At the GGA-PBEsol level, TaNbAsP in Imm2 shows an atomic volume of 16.3 Å^3/atom. At the PBE+D3(BJ) level, WMoSe2Te2 in P-6m2 shows an atomic volume of 21.9 Å^3/atom. At the DFT-LDA level, Sc2PtLi in Fm-3m shows an atomic volume of 16.9 Å^3/atom. At the GGA-PBE level, ScGa3N4 in Pm-3m (+1.5% biaxial strain in the (110) plane) shows an atomic volume of 10.6 Å^3/atom.